- amorphous SiO$_{2}$ with a surface OH density of 4.1 nm⁻², C atom (bonded to 3 H and In; C-In 2.18 Å; one of 2 alike) of intact adsorbed InMe3, adsorbed at a surface density of 0.69 × 10¹⁴ per cm²: HSE06 ΔSCF on r2SCAN+rVV10 geometries (remark: its lab check passed, but had no case like this; one small patch, and a learned potential made the glass; the surface is metastable, as it has a lower form) C 1s binding energy (referenced to the vacuum level of the adsorbate-free surface, calibrated to one measured line) 289.04 eV